DFT results

formula	space group	system	method	remark	result
pyrite-type FeTe$_{2}$(001) slab	-	t$_{film}$ = 12.4 Å	HISS	-	calculated smallest direct gap 1.888 eV
Zr$_{3}$TaTe$_{8}$	#166	neutral vacancy on the Te sublattice (next to 3 Zr), 24-atom host supercell, chemical potentials taken from the elemental phases	DFT-LDA	doubtful: it includes the strain energy of another functional's geometry	formation energy 3.18 eV